| formula | functional | remark | result | experimental value |
|---|---|---|---|---|
| Ir(001)/Ga2O3(11−20) (corundum structure) interface | r2SCAN+rVV10 with HSE06 band edges | - | φBn 0.93 eV | Ir on Ga2O3 (β): Schottky barrier for electrons = 1.29 eV (n-type, e-beam evaporated contact, ideality factor 1.45, I-V) |
| Fm-3m Rh(111) on Pnma Sb2Se3(100) | r2SCAN+rVV10 with HSE06 band edges | this method failed a lab check: a barrier's change between two metals on one substrate | φBn 0.96 eV; φBp 0.38 eV | - |
| InGaN2(010) [Pmc21] [wurtzite (10-10)] covered by MgCu2(100) [Fd-3m] | r2SCAN+rVV10 with HSE06 band edges | this method failed a lab check: a barrier's change between two metals on one substrate | φBn 0.29 eV; φBp 1.31 eV | - |
| interface between Y3Si5 and Si(100), with W segregated at the interface | r2SCAN with HSE06 band edges | this method failed its lab check | φBn 0.47 eV; φBp 0.65 eV | - |
| interface between Ta5Si3 and 4H-SiC(000-1) | r2SCAN with HSE06 band edges | this method failed its lab check | φBn 1.57 eV; φBp 1.57 eV | - |
| interface between Zr5Si3 and Si(110), with La segregated at the interface | r2SCAN with HSE06 band edges | this method failed its lab check | φBn 0.37 eV; φBp 0.75 eV | - |
| amorphous Ti0.5Y0.5O1.07N0.46 on Ge | r2SCAN with hybrid band edges | a learned potential made the glass; this method failed its lab check | ΔEc (Ti0.5Y0.5O1.07N0.46 relative to Ge) 1.512 eV; ΔEv (barrier for holes) 1.881 eV | - |
| P4/mmm CoPt(100) on P63/mmc BN(0001) | r2SCAN+rVV10 with HSE06 band edges | this method failed a lab check: a barrier's change between two metals on one substrate | φBn 2.29 eV; φBp 3.23 eV | - |
| Ba2NF(10-14) [R-3m] covered by BaNbO3(100) [Pm-3m] | r2SCAN+rVV10 with HSE06 band edges | this method failed a lab check: a barrier's change between two metals on one substrate | φBn 0.00 eV; φBp 1.84 eV | - |
| PbTiO3(100) [Pm-3m] covered by NbRh3(100) [Pm-3m] | r2SCAN+rVV10 with HSE06 band edges | this method failed a lab check: a barrier's change between two metals on one substrate | φBn 0.27 eV; φBp 2.43 eV | - |
| HfS3(001) [P21/m] covered by Hf5Te4(110) [I4/m] | r2SCAN+rVV10 with HSE06 band edges | this method failed a lab check: a barrier's change between two metals on one substrate | φBn 0.10 eV; φBp 1.84 eV | - |
| Nb3Te on AlN(0001) | r2SCAN with HSE06 band edges | this method failed its lab check | φBn 2.17 eV; φBp 3.43 eV | - |